At the DFT-r2SCAN level, interstitial H in amorphous In-Zn oxide (In:Zn = 1:3) (153-atom sample no. 7, Fermi level at the conduction band minimum, against ½H2) (remark: a learned potential made the glass; the activation energy is too high, to judge by measurements) shows a lowest formation energy plus long-range migration barrier (charge +1) of -0.26 eV. According to HISS, H interstitial in amorphous In-Ga-Zn-O (In:Ga:Zn = 3:1:1) (N = 168 atoms, sample 3, EF − E_CBM = 0, with respect to ½H2) (remark: a learned potential made the glass; the activation energy is too high, to judge by measurements; corrected for the glass's own relaxation) has a lowest formation energy plus long-range migration barrier (charge +1) of 0.43 eV. According to DD-PBE0, H interstitial in amorphous In-Sn-Zn-O (In:Sn:Zn = 3:1:2) (N = 145 atoms, sample 5, EF − E_CBM = 0, with respect to ½H2) (remark: a learned potential made the glass; the activation energy is too high, to judge by measurements on In-Ga-Zn oxides) has a lowest formation energy plus long-range migration barrier (charge +1) of 0.06 eV. According to HISS, interstitial H in amorphous In-Hf oxide (In:Hf = 5:1) (155-atom sample no. 5, Fermi level at the conduction band minimum, against ½H2) (remark: a learned potential made the glass; the activation energy is too high, to judge by measurements on In-Ga-Zn oxides) has a lowest formation energy plus long-range migration barrier (charge +1) of 0.49 eV. At the HSE06 (relaxed in HSE06) level, H_i in a-In-Ti-O (In:Ti = 5:1) (N = 155 atoms, sample 5, EF − E_CBM = 0, with respect to ½H2) (remark: a learned potential made the glass; the activation energy is too high, to judge by measurements on In-Ga-Zn oxides) shows a lowest formation energy plus long-range migration barrier (charge +1) of 0.29 eV. According to HISS, interstitial H in amorphous In-Ga-Zn oxide (In:Ga:Zn = 3:2:1) (174-atom sample no. 2, Fermi level at the conduction band minimum, against ½H2) (remark: a learned potential made the glass; the activation energy is too high, to judge by measurements) has a lowest formation energy plus long-range migration barrier (charge +1) of 0.33 eV. According to DFT-r2SCAN, interstitial H in amorphous SnO2 (156-atom sample no. 6, Fermi level at the conduction band minimum, against ½H2) (remark: a learned potential made the glass; the activation energy is too high, to judge by measurements on In-Ga-Zn oxides) has a lowest formation energy plus long-range migration barrier (charge +1) of -0.72 eV.